Calculated properties

ordered Sn₀.₂₅Ge₀.₅Si₀.₂₅Se₁.₇₅S₀.₂₅ [P1, No. 1] by LAK (remark: doubtful: it includes the strain energy of another functional's geometry) -> energy of mixing from SnGe2SiSe8 and SnGe2SiS8 in the P2 structure -2.827 meV/atom